HSE06+D3(BJ) run on Pt2BiSe3 (space group R-3m), substitutional lead impurity at the bismuth site, 1 in 4 finished: density of states within about 0.4 eV of the Fermi level = 0.330 states/eV per atom
DFT-HSE06 run on Y4Ni6TlInGe8 (space group I-42m) finished: density of states within about 0.4 eV of the Fermi level = 0.294 states/eV per atom, energy of mixing from Y2Ni3TlGe4 and Y2Ni3InGe4 in the P-4m2 structure = 0.271 meV/atom
DFT-r2SCAN run on ZrTiAs (space group I4/mmm) finished: density of states within about 0.4 eV of the Fermi level = 0.560 states/eV per atom, shear modulus (Hill average) = 76.72 GPa, Young's modulus (Hill average) = 195.6 GPa, elastic constant C11 = 216.0 GPa, elastic constant C12 = 124.8 GPa, elastic constant C13 = 87.13 GPa
DFT-r2SCAN run on ZrCuAl (space group P31m), neutral zirconium vacancy defect, 27-atom cell finished: density of states within about 0.4 eV of the Fermi level = 0.543 states/eV per atom
rSCAN run on ordered Sn0.2Ge0.8 (space group C2/m), substitutional indium impurity at the tin site, 1 in 6 finished: density of states within about 0.4 eV of the Fermi level = 0.100 states/eV per atom
DFT-PBEsol run on Pd5Ag7Sn3Sb (space group Pm), substitutional zinc impurity at the silver site (site 6 of 7), 1 in 14 finished: density of states within about 0.4 eV of the Fermi level = 0.377 states/eV per atom
DFT-r2SCAN run on Mn2Fe3Pt2Ni3 (space group P4mm) (remark: not the ground state) finished: density of states within about 0.4 eV of the Fermi level = 0.725 states/eV per atom, spin polarisation near the Fermi level = -56.92 %, largest spin moment on one atom = 4.072 μB
r2SCAN-L run on Co3Ni5Ge8 (space group Pm) finished: density of states within about 0.4 eV of the Fermi level = 0.393 states/eV per atom
DFT-r2SCAN run on Pd4Cu5 (space group Immm), neutral copper vacancy defect (next to 8 Cu and 4 Pd), 27-atom cell finished: density of states within about 0.4 eV of the Fermi level = 0.619 states/eV per atom
r2SCAN+rVV10 run on skutterudite rhodium triphosphide finished: density of states within about 0.4 eV of the Fermi level = 0.122 states/eV per atom
r2SCAN-L run on RhPtGe (space group F-43m) finished: density of states within about 0.4 eV of the Fermi level = 0.359 states/eV per atom
DFT-PBEsol run on Ag3InGa3 (space group P63/mmc) finished: density of states within about 0.4 eV of the Fermi level = 0.406 states/eV per atom